{"formula": "F-exchanged Ge(111):H (one H per top Ge atom) with 4.8 H per nm² converted to F", "case": "removal of one surface atom as GeF4(g), in-plane supercell area: 1.25 nm2", "xc": "r2SCAN+rVV10", "remark": "not checked against measurements; an upper bound", "E_rem, lowest value among the sites found, any ligands sourced from the surface [eV]": 4.58}
{"formula": "initially clean TiO2-ended tetragonal SrTiO3(001) slab in which 2.5 O nm⁻² have each been replaced by 2 Cl", "case": "removal of one surface atom as SrCl2(g), in-plane supercell area: 1.21 nm2", "xc": "rev-vdW-DF2//r2SCAN+rVV10", "remark": "not checked against measurements; an upper bound", "E_rem, lowest value among the sites found, any ligands sourced from the surface [eV]": 6.00}